{"compound": "delafossite AgAlO2", "space_group": "R-3m", "method": "HSE06+BSE", "binding energy of the first direct exciton [eV]": 0.428, "lowest dipole-allowed exciton energy [eV]": 3.912, "refractive index at 589 nm including excitonic effects": 2.468}